Simulation summary

When Si$_{Hf}$ in monoclinic hafnium dioxide (space group P2$_1$/c) (charge -1, C1 symmetry, local vibrational mode: the 2nd highest of 2, mainly a stretch of O-Si) is calculated with r²SCAN (remark: its lab check passed, but had no case like this; may lie within the host's longitudinal optical band), the ²⁸Si→³⁰Si isotope shift of the harmonic frequency for the defect's Si atom is -5.7 cm^-1.
We ran r²SCAN on interstitial Fe next to interstitial H in diamond cubic Si (space group Fd-3m) (charge +1, Cs symmetry, local vibrational mode: the 2nd highest of 2, mainly a stretch of Si-H) and found that its change in harmonic wavenumber upon deuteration at the defect's H site is -356.3 cm^-1 and its harmonic H/D frequency ratio with the defect's H replaced by D is 1.397.
When the (B$_{Si}$ + Mg$_{Si}$) complex in α-quartz silicon dioxide (charge -1, C1 symmetry, local vibrational mode: the 4th highest of 4, in a phonon gap) is calculated with r²SCAN (remark: its lab check passed, but had no case like this; may lie within the host's longitudinal optical band), the harmonic vibrational frequency shift on substituting ¹⁰B for the defect's ¹¹B is 6.3 cm^-1.
We ran r²SCAN on the (C$_{O}$ + C$_{O}$) complex in sapphire (aluminium oxide) (charge -1, C1 symmetry, local vibrational mode: the 2nd highest of 2) (remark: its lab check passed, but had no case like this; may lie within the host's longitudinal optical band) and found that its Δω$_{harm}$ (¹²C→¹³C at both defect C atoms) is -10.5 cm^-1 and its ¹⁶O → ¹⁸O isotope shift of the harmonic frequency for a nearby O atom is -12.7 cm^-1.
When Si$_{N}$ in wurtzite gallium(III) nitride (space group P6$_3$mc) (charge 0, Cs but nearly C3v symmetry, local vibrational mode: the highest of 3, mainly a stretch of Ga-Si, in a phonon gap) is calculated with r²SCAN (remark: its lab check passed, but had no case like this), the ²⁸Si→³⁰Si isotope shift of the harmonic frequency for the defect's Si atom is -11.7 cm^-1.
When C$_{i}$ in 4H-carborundum (4H polytype, charge +2, Cs symmetry, local vibrational mode: the highest of 2, mainly a stretch of C-C) is calculated with r²SCAN, the harmonic isotopic shift Δν relative to ¹²C on ¹³C labeling of the defect's C atom is -33.8 cm^-1 and the ¹²C→¹³C isotope shift of the harmonic frequency for one C atom 1.27 Å from the defect's C is -33.8 cm^-1.